{"formula": "monoclinic Bi2NiO4", "sg": "P21/c, no. 14", "xc": "r2SCAN+rVV10", "formation energy from the elements [eV/atom]": -1.27}
{"formula": "orthorhombic Rh5IrAs3", "sg": "Amm2, no. 38", "xc": "r²SCAN", "formation energy from the elements [eV/atom]": -0.29}